Calculated properties

We ran r2SCAN meta-GGA on Ag1 Ca2 O6 W1 in P2_1/c and found that its m_h at 4° to [100] is 2.2 m_0, its effective hole mass parallel to b is 2.4 m_0 and its hole effective mass at 4° from the c* axis is 8.4 m_0.
We ran r2SCAN+rVV10 on Cl6 H2 Ru1 in C2/c and found that its hole effective mass at 5° from the c* axis is 2.1 m_0, its effective hole mass parallel to b is 13 m_0 and its m_h at 5° to [100] is 14 m_0.
When NiPu2O8 in C2/m is calculated with r2SCAN meta-GGA, the m_h at 19° to [100] is 2.0 m_0, the effective hole mass parallel to b is 2.1 m_0 and the hole effective mass at 19° from the c* axis is 6.6 m_0.
We ran r2SCAN+rVV10 on C8H12MnN2O4S in Pmc21 and found that its hole eff. mass (c direction) is 3.2 m_0.